First-principles data

Formula & Symmetry & System & Method & Result \\
\hline
TaCoNiSi$_3$ & R3m, No. 160 & - & DFT (r2SCAN) & volume 13.9 Å3/atom \\
WCo$_5$ & Cmmm, No. 65 & - & SevenNet-0 (machine-learned potential) & volume 11.4 Å3/atom \\
monoclinic Cu4TiGeS6 & Cm & - & optPBE-vdW & calculated electronic band gap 0.18 eV \\
NaYbSe$_2$ & P6$_3$/mmc, No. 194 & - & DFT-PBEsol & harmonic mean of the directional hole effective masses 0.412 mₑ \\
Cd$_2$HgSe$_2$Te & Imm2, No. 44 & - & PBEsol+D3 & volume 28.9 Å3/atom \\
Cd$_3$S$_2$Se & Cc, No. 9 & - & r²SCAN+rVV10 & median optical transition energy E$_{med}$ 5.834 eV \\
Mg2Cd4S4TeSe & Cm & - & DFT-PBEsol & harmonic mean of the directional hole effective masses 0.268 mₑ \\
Mg$_2$YSiGe & Cmmm, No. 65 & (1,1) superlattice & DFT (r2SCAN) & calculated electronic band gap 0.00 eV \\